SrCu$_2$O$_3$ [Cmmm], uniaxial [001] strain of +3% by HSE06 => theoretical band gap 0.0 eV
TiS2, sheet, +3% biaxial strain in its plane by LDA (remark: doubtful: the gap is so narrow that the bands may be crossed or inverted) => theoretical band gap 0.1 eV
In3NAs2 [P3m1], at 2 GPa by r2SCAN => lattice constant a 4.012 Å, lattice constant c 20.01 Å, density 6.052 g/cm³, mean distance to the nearest neighbour 2.389 Å, shortest distance from In to its first shell of neighbours 2.152 Å, longest distance from In to its first shell of neighbours 2.623 Å
Rb$_2$Al$_2$BiAsH$_2$ [Pm], uniaxial [010] strain of -2.4% by HSE06 => longest distance from Al to its first shell of neighbours 1.661 Å, mean transverse strain 0.600 %
Mg$_6$S$_2$Se$_3$Te [Pm] by r2SCAN => density 3.055 g/cm³, mean distance to the nearest neighbour 2.520 Å, lattice constant a 7.251 Å, lattice constant b 4.197 Å, lattice constant c 10.26 Å, β of the conventional cell 90.36 °
CaPb$_2$Hf$_3$O$_9$ [Cmmm] by r2SCAN (remark: doubtful) => hole mass (harmonic mean over directions) 1.647 m_e
Cr$_2$Cu$_3$Ge [P6$_3$/mmc] by SevenNet-0 (machine-learned potential) (remark: not the ground state) => lowest optical phonon at the zone centre (negative if imaginary) 58.05 cm⁻¹
Sc6InGaN8 [C2] by PBEsol => volume 11 Å³ per atom
V$_2$Sn$_3$S$_6$Se$_4$ [P3m1] by LDA (remark: doubtful: it includes the strain energy of another functional's geometry) => formation energy -0.6 eV per atom
MnP$_2$Se$_2$ [P$\bar{3}$m1] by LDA (remark: doubtful: it includes the strain energy of another functional's geometry) => formation energy 0.1 eV per atom
Sr$_4$Ru$_2$CoNiSi$_4$ [P1] by r²SCAN+SOC => density of states within about 0.4 eV of the Fermi level 0.577 states/eV per atom
A15 Mo$_3$Pt [Pm$\bar{3}$n], (001) plane strained biaxially by +2%, remaining dimensions unchanged by MEAM (force field) => energy relative to the unstrained cell 24.71 meV/atom, mean in-plane stress, positive in tension 12.24 GPa